Calculations on a neutral Ta vacancy in TaTi3C4 in Pm-3m (32-atom cell, from the pure elements) with PET-MAD-S 1.6 (machine-learned potential) yield a defect formation energy of 8.01 eV.
Calculations on the point defect Cuᵢ[0] in monoclinic As1 Ga5 In1 N5 in Cm, #8 (36-atom supercell, elemental reference states) with DFT-PBEsol yield a defect formation energy of 2.44 eV.